Relaxed structures from a DFT study of the aqueous cleavage of the In-O bond of In(OH)F(H2O)-OIn(OH)2(H2O) (a cluster model of In2O3) by F⁻; 3 further explicit waters

They can include metastable forms and fragments. Learned potentials proposed many of the starting structures.

The products' complex (2 F, 13 H, 2 In and 9 O atoms, charge -1, singlet), relaxed in B3LYP-D4 in a continuum of water:
26
pbc="F F F"
O 1.743 0.641 -0.569
In 1.57 -0.568 1.146
O -0.362 0.047 -1.903
O 0.235 0.727 2.194
O 0.044 -1.987 0.91
In -2.293 0.869 -1.048
O -2.185 -0.882 0.357
O -2.18 2.597 -2.235
F -3.272 -0.374 -2.42
F -4.043 1.335 0.003
O 3.138 -0.757 2.486
O 2.921 -2.186 -0.051
O -1.117 2.021 0.487
H 2.524 0.385 -1.083
H -0.372 -0.923 -1.937
H -1.272 -1.323 0.557
H 0.727 1.356 2.743
H -2.584 -0.679 1.217
H -2.384 2.364 -3.153
H 0.286 -2.663 0.26
H 3.854 -1.922 -0.105
H 2.948 -0.208 3.262
H 2.637 -2.29 -0.974
H -0.498 2.63 0.055
H -0.557 1.493 1.19
H 0.494 0.297 -1.387

The reactants' complex (2 F, 13 H, 2 In and 9 O atoms, charge -1, singlet), relaxed in B3LYP-D4 in a continuum of water:
26
pbc="F F F"
O -1.638 -1.887 3.089
In -0.501 -1.154 1.549
O 1.342 -1.871 0.887
O -1.514 -2.337 -0.116
O -1.105 0.568 0.47
In 0.381 1.681 -0.716
O 1.683 2.504 -2.146
O -1.138 1.064 -2.401
F -0.756 3.426 -0.445
F -0.777 -1.469 -2.364
O 0.632 0.299 2.86
O 1.334 -0.345 -1.269
O 1.513 1.866 1.093
H -2.297 -2.504 2.736
H 2.031 -1.649 1.532
H -1.319 -3.287 -0.081
H -1.223 -2.017 -1.039
H 1.545 3.462 -2.174
H -0.863 1.419 -3.261
H -1.896 0.391 -0.061
H 0.055 0.808 3.451
H 2.458 1.738 0.925
H 1.47 -0.906 -0.445
H 0.634 -0.846 -1.769
H 1.036 0.984 2.175
H -1.083 0.062 -2.483

A reactant or product on its own (1 F, 7 H, 2 In and 6 O atoms, singlet), relaxed in B3LYP-D4 in a continuum of water:
16
pbc="F F F"
O -2.106 -1.973 2.382
In -1.017 -0.823 1.113
O 0.71 0.031 1.935
O 0.134 -2.218 -0.225
O -1.628 0.433 -0.371
In -0.132 1.156 -1.515
O 0.095 2.476 -3.03
O 1.327 1.679 0.074
F 0.858 -0.586 -2.123
H -3.003 -2.085 2.028
H 0.536 0.437 2.798
H 0.9 -2.637 0.203
H 0.493 -1.686 -0.993
H -0.591 3.161 -2.97
H 1.169 1.057 0.884
H 2.256 1.578 -0.192
